Computed values

At the GGA-PBEsol level, a neutral Cr vacancy in HCrO2 in Pm (32-atom cell) shows a mean outward displacement of first-shell atoms from the defect site of 0.157 Å and a maximum host-atom displacement of 0.229 Å.
At the GGA-PBE level, a (010) slab of monoclinic HZO in P2₁/m (slab thickness = 3.6 Å) shows a VBM depth below vacuum of 6.21 eV.